With ωB97M-V//ωB97X-D3(BJ), we obtain for WH2Cl3 → WH2Cl2 + Cl (gas phase) (remark: not checked against measurements; a structure keeps a stray imaginary mode) a BDE at 0 K of 3.48 eV. With PBEsol on r²SCAN+rVV10 geometries, we obtain for a SrHfO3-based perovskite alloy with 1 Nb on the Hf sublattice and 1 N on the O sublattice per 8 formula units (stress-free P1 cell, most stable ordering found, pseudocubic frame with a ≤ b ≤ c) (remark: not checked against measurements) an a-axis Born effective charge averaged over the N atoms of -1.91 e, an average Z*bb(N) of -1.91 e and an average dynamical effective charge of nitrogen in the c direction of -5.44 e.